DFT results

LDA gives stannous oxide (SnO) (space group Cmce, orthorhombic) a theoretical direct gap Eg,dir of 1.562 eV. In the lab, SnO (P4/nmm) shows a smallest direct gap of 2.27 eV.